* PbTi/amorphous HfO2 gate stack: r²SCAN (remark: a learned potential made the glass; this method failed a lab check: effective work function on HfO₂) EWF 3.73 eV
* C2/c SrSiO3(10-1) deposited on P6_3/mmc Zr2N2S(0001), coincidence cell 2: r²SCAN+rVV10 with HSE06 band edges hole barrier from SrSiO3 into Zr2N2S -3.10 eV, electron barrier from Zr2N2S into SrSiO3 1.92 eV